{"formula": "CaNb2IrPt", "sg": "No. 42", "xc": "rev-vdW-DF2", "remark": "doubtful: it includes the strain energy of another functional's geometry", "energy of mixing ΔE_mix (reference states: CaNb2Ir2 and CaNb2Pt2, both in space group I4/mmm) [meV/atom]": 3.824}